According to rev-vdW-DF2, SiF4 adsorbed on bare cubic TaN(100), distorted (coverage 0.65 per nm², intact) (remark: partly dissociated, with a bond stretched by over 18%; the thin slab distorts; the surface is metastable, as it has a lower form) has a shortest bond from adsorbate F to surface Ta of 2.11 Å.